r²SCAN+rVV10 + harmonic transition-state theory predicts that a non-bridging O bonded to one Si near the a-SiO2/1L MoS2 interface (2.4 Å into the amorphous SiO2 from interface 2, total charge 0, reaction: O-H → bare O + H on a nearby anion) (remark: one path at one site in one model; only H's modes are counted; no tunnelling; not checked against measurements) has a factor by which the forward reaction is faster with hydrogen than with deuterium at 125 °C of 3.0, a factor by which the forward reaction is faster with hydrogen than with deuterium at 400 °C of 2.2, a deuterium kinetic isotope effect (k_H/k_D) for the backward reaction at 125 °C of 3.0 and a deuterium kinetic isotope effect (k_H/k_D) for the backward reaction at 400 °C of 2.1.

r²SCAN + harmonic transition-state theory gives V_O near the Al2SiO5/GaN(0001) interface (0.8 Å into the amorphous Al2SiO5 from interface 1, the Ga face, (0001), of GaN against Al2SiO5, total charge +2, reaction: H in the O vacancy + H on a nearby anion → the vacancy + H2) (remark: one path at one site in one model; the reactants have a lower arrangement; only H's modes are counted; no tunnelling; not checked against measurements) a factor by which the forward reaction is faster with hydrogen than with deuterium at 125 °C of 3.7 and a factor by which the forward reaction is faster with hydrogen than with deuterium at 400 °C of 2.2.

r²SCAN + harmonic transition-state theory predicts that O vacancy near the amorphous La2O3/amorphous HfO2 interface (1.2 Å into the amorphous La2O3 from interface 1, total charge +1, reaction: H in the O vacancy → the vacancy + H on a nearby anion) (remark: one path at one site in one model; an end point may not be fully relaxed; may include a change elsewhere in the stack; only H's modes are counted; no tunnelling; not checked against measurements) has a factor by which the forward reaction is faster with hydrogen than with deuterium at 125 °C of 1.3, a factor by which the forward reaction is faster with hydrogen than with deuterium at 400 °C of 1.4, a deuterium kinetic isotope effect (k_H/k_D) for the backward reaction at 125 °C of 3.5 and a deuterium kinetic isotope effect (k_H/k_D) for the backward reaction at 400 °C of 2.2.

r²SCAN + harmonic transition-state theory predicts that an O vacancy near the interface of SiO2 on relaxed Si0.25Ge0.75(001) (0.1 Å into the Si0.25Ge0.75 from interface 1, total charge 0, reaction: Si-Si + H2 → Si-H + H-Si) (remark: one path at one site in one model; may include a change elsewhere in the stack; the reactants have a lower arrangement; only H's modes are counted; no tunnelling; not checked against measurements) has a factor by which the forward reaction is faster with hydrogen than with deuterium at 125 °C of 2.0 and a factor by which the forward reaction is faster with hydrogen than with deuterium at 400 °C of 2.0.